First-principles data

We ran r2SCAN on Li6UTi2N6 (P-31m) and found that its U 6d PDOS at EF (states/eV/U atom) is 0.064, its U 5f PDOS at EF (states/eV/U atom) is 0.47, its Ti 3d PDOS at EF (states/eV/Ti atom) is 0.68 and its N 2p PDOS at EF (states/eV/N atom) is 0.036.

When monoclinic intermetallic Sr2Ga2Sn3 (C2/m, No. 12) is calculated with r2SCAN, the Sr 4d PDOS at EF (states/eV/Sr atom) is 0.29, the Ga 4s PDOS at EF (states/eV/Ga atom) is 0.044, the Ga 4p PDOS at EF (states/eV/Ga atom) is 0.20, the Sn 5s PDOS at EF (states/eV/Sn atom) is 0.049 and the Sn 5p PDOS at EF (states/eV/Sn atom) is 0.30.

When YRhCuGe2 (I-4m2) is calculated with r2SCAN, the Y 4d PDOS at EF (states/eV/Y atom) is 0.87, the Rh 4d PDOS at EF (states/eV/Rh atom) is 1.08, the Cu 3d PDOS at EF (states/eV/Cu atom) is 0.23, the Ge 4s PDOS at EF (states/eV/Ge atom) is 0.046 and the Ge 4p PDOS at EF (states/eV/Ge atom) is 0.40.

We ran r2SCAN on hexagonal ScIr3B2 (scandium iridium boride) (P6/mmm, No. 191) and found that its Sc 3d PDOS at EF (states/eV/Sc atom) is 0.33, its Ir 5d PDOS at EF (states/eV/Ir atom) is 0.12 and its B 2p PDOS at EF (states/eV/B atom) is 0.043.

When orthorhombic intermetallic Au2Zn3Ga (Pmc2_1, No. 26) is calculated with r2SCAN, the Au 5d PDOS at EF (states/eV/Au atom) is 0.069, the Zn 3d PDOS at EF (states/eV/Zn atom) is 0.006, the Ga 4s PDOS at EF (states/eV/Ga atom) is 0.12 and the Ga 4p PDOS at EF (states/eV/Ga atom) is 0.41.

When monoclinic Ni8Ga2Sb (nickel gallium antimonide) (C2/m, No. 12) is calculated with r2SCAN, the Ni 3d PDOS at EF (states/eV/Ni atom) is 0.90, the Ga 4s PDOS at EF (states/eV/Ga atom) is 0.065, the Ga 4p PDOS at EF (states/eV/Ga atom) is 0.28, the Sb 5s PDOS at EF (states/eV/Sb atom) is 0.086 and the Sb 5p PDOS at EF (states/eV/Sb atom) is 0.29.

When orthorhombic intermetallic Sc2ZrCo (Cmcm, No. 63) is calculated with r2SCAN, the Sc 3d PDOS at EF (states/eV/Sc atom) is 0.66, the Zr 4d PDOS at EF (states/eV/Zr atom) is 0.86 and the Co 3d PDOS at EF (states/eV/Co atom) is 0.45.

We ran r2SCAN on monoclinic K2AgCu3F12 (potassium silver copper fluoride) (Cm, No. 8) and found that its Ag 4d PDOS at EF (states/eV/Ag atom) is 0.068, its Cu 3d PDOS at EF (states/eV/Cu atom) is 0.84 and its F 2p PDOS at EF (states/eV/F atom) is 0.11.

We ran r2SCAN on tetragonal intermetallic Ba3YZn4 (P4/mmm, No. 123) and found that its Ba 5d PDOS at EF (states/eV/Ba atom) is 0.75, its Y 4d PDOS at EF (states/eV/Y atom) is 1.05 and its Zn 3d PDOS at EF (states/eV/Zn atom) is 0.007.

When ScNb2Mn9 (C2/m) is calculated with r2SCAN, the Sc 3d PDOS at EF (states/eV/Sc atom) is 0.64, the Nb 4d PDOS at EF (states/eV/Nb atom) is 0.79 and the Mn 3d PDOS at EF (states/eV/Mn atom) is 0.46.

When monoclinic intermetallic Ca2Rh2In3 (C2/m, No. 12) is calculated with r2SCAN, the Ca 3d PDOS at EF (states/eV/Ca atom) is 0.23, the Rh 4d PDOS at EF (states/eV/Rh atom) is 0.37, the In 5s PDOS at EF (states/eV/In atom) is 0.057 and the In 5p PDOS at EF (states/eV/In atom) is 0.39.

We ran r2SCAN on orthorhombic intermetallic PtGa (Pnma, No. 62) and found that its Pt 5d PDOS at EF (states/eV/Pt atom) is 0.14, its Ga 4s PDOS at EF (states/eV/Ga atom) is 0.068 and its Ga 4p PDOS at EF (states/eV/Ga atom) is 0.25.

We ran r2SCAN on Y2AuAl (P4/mmm) and found that its Y 4d PDOS at EF (states/eV/Y atom) is 0.60, its Au 5d PDOS at EF (states/eV/Au atom) is 0.092 and its Al 3p PDOS at EF (states/eV/Al atom) is 0.30.

When tetragonal La4Bi2O (lanthanum bismuth oxide) (I4/mmm, No. 139) is calculated with r2SCAN+rVV10, the La 5d PDOS at EF (states/eV/La atom) is 0.94, the La 4f PDOS at EF (states/eV/La atom) is 0.11, the Bi 6s PDOS at EF (states/eV/Bi atom) is 0.004, the Bi 6p PDOS at EF (states/eV/Bi atom) is 0.054 and the O 2p PDOS at EF (states/eV/O atom) is 0.026.

When Sr2Cu3InGa4 (P-4m2) is calculated with r2SCAN, the Sr 4d PDOS at EF (states/eV/Sr atom) is 0.46, the Cu 3d PDOS at EF (states/eV/Cu atom) is 0.12, the In 5s PDOS at EF (states/eV/In atom) is 0.018, the In 5p PDOS at EF (states/eV/In atom) is 0.26, the Ga 4s PDOS at EF (states/eV/Ga atom) is 0.047 and the Ga 4p PDOS at EF (states/eV/Ga atom) is 0.49.

We ran r2SCAN on orthorhombic intermetallic Sr3IrCu (Pmmn, No. 59) and found that its Sr 4d PDOS at EF (states/eV/Sr atom) is 0.22, its Ir 5d PDOS at EF (states/eV/Ir atom) is 0.19 and its Cu 3d PDOS at EF (states/eV/Cu atom) is 0.040.

We ran r2SCAN on YCu2Zn3 (P6/mmm) and found that its Y 4d PDOS at EF (states/eV/Y atom) is 1.11, its Cu 3d PDOS at EF (states/eV/Cu atom) is 0.095 and its Zn 3d PDOS at EF (states/eV/Zn atom) is 0.010.

We ran r2SCAN+rVV10 on hexagonal intermetallic Ho6RhBi2 (P-62m, No. 189) and found that its Ho 5d PDOS at EF (states/eV/Ho atom) is 0.57, its Rh 4d PDOS at EF (states/eV/Rh atom) is 0.18, its Bi 6s PDOS at EF (states/eV/Bi atom) is 0.011 and its Bi 6p PDOS at EF (states/eV/Bi atom) is 0.072.

We ran r2SCAN on orthorhombic intermetallic Mo2CoPt (Pmm2, No. 25) and found that its Mo 4d PDOS at EF (states/eV/Mo atom) is 0.51, its Co 3d PDOS at EF (states/eV/Co atom) is 0.44 and its Pt 5d PDOS at EF (states/eV/Pt atom) is 0.18.

We ran r2SCAN on tetragonal intermetallic VCr2Co5 (I4/mmm, No. 139) and found that its V 3d PDOS at EF (states/eV/V atom) is 0.30, its Cr 3d PDOS at EF (states/eV/Cr atom) is 0.46 and its Co 3d PDOS at EF (states/eV/Co atom) is 0.63.

We ran r2SCAN on orthorhombic Sr8Pd3In4N5 (strontium palladium indium nitride) (Immm, No. 71) and found that its Sr 4d PDOS at EF (states/eV/Sr atom) is 0.16, its Pd 4d PDOS at EF (states/eV/Pd atom) is 0.77, its In 5s PDOS at EF (states/eV/In atom) is 0.039, its In 5p PDOS at EF (states/eV/In atom) is 0.30 and its N 2p PDOS at EF (states/eV/N atom) is 0.69.

When SrPtBi (I41md) is calculated with r2SCAN+rVV10, the Sr 4d PDOS at EF (states/eV/Sr atom) is 0.19, the Pt 5d PDOS at EF (states/eV/Pt atom) is 0.28, the Bi 6s PDOS at EF (states/eV/Bi atom) is 0.017 and the Bi 6p PDOS at EF (states/eV/Bi atom) is 0.47.

When orthorhombic intermetallic Ca3Pt2Al2 (Pbcm, No. 57) is calculated with r2SCAN, the Ca 3d PDOS at EF (states/eV/Ca atom) is 0.26, the Pt 5d PDOS at EF (states/eV/Pt atom) is 0.15 and the Al 3p PDOS at EF (states/eV/Al atom) is 0.69.

When V3Ga2C (P4132) is calculated with r2SCAN, the V 3d PDOS at EF (states/eV/V atom) is 0.82, the Ga 4s PDOS at EF (states/eV/Ga atom) is 0.007, the Ga 4p PDOS at EF (states/eV/Ga atom) is 0.071 and the C 2p PDOS at EF (states/eV/C atom) is 0.049.